DFT results

orthorhombic FeCo3 [Pmmm]
functional: LDA
density of states within about 0.2 eV of the Fermi level: 1.285 states/eV per atom
mean Fermi velocity: 2.520 10⁵ m/s
spin polarisation near the Fermi level: -25.72 %
largest spin moment on one atom: 2.258 μB